DFT results

At the r2SCAN meta-GGA level, YOsB2 (Pnma) shows a calculated Eg of 0.00 eV. When YOsB2 (Pnma) is measured, the band gap is 0 eV (B2LuRu type, a metal, no gap).
According to r2SCAN, with HSE06's ε∞, InCrTeO6 (#163) has a maximum zone-center phonon frequency with LO-TO splitting of 747 cm-1.